DFT results

ordered Mg₀.₅Zn₀.₅O (space group #187), (101̄0) in-plane biaxial strain of -2.25% | SevenNet-l3i5+D3(BJ) (machine-learned potential) | energy relative to the unstrained structure: 5.553 meV/atom | average in-plane stress (tensile positive): -3.531 GPa
YTlBr₄ (space group #65), +1.5% uniaxial deformation along [001] | PBEsol | energy relative to the unstrained structure: 0.642 meV/atom | uniaxial stress (+ tensile, − compressive): 0.385 GPa